Simulation summary

amorphous phase of InGaZnO4 (270 K/ps quench), O atom (neighbours Ga at 1.85 Å (which has 4 O), Zn at 2.23 Å (5 O), In at 2.23 Å (3 O), In at 2.25 Å (5 O); 4.51 Å from the defect) at an O vacancy holding one H (charge 0; as H on metal; the missing O was bonded to 1 In and 3 Zn; nearest metals Zn at 1.9 Å, Zn at 2.1 Å, Zn at 2.3 Å, In at 2.5 Å and Ga at 3.7 Å) by LAK on r2SCAN geometries (remark: not checked against measurements; a learned potential made the glass; the structure isn't a minimum in HSE06; this form is never the stable one in HSE06) -> isotropic hyperfine interaction constant of the ¹⁷O nucleus -101 MHz, ¹⁷O hyperfine coupling A_xx (smallest-magnitude principal value) -88.0 MHz, principal ¹⁷O hyperfine coupling constant of intermediate magnitude -88.0 MHz, oxygen-17 principal hyperfine parameter A of largest magnitude -128 MHz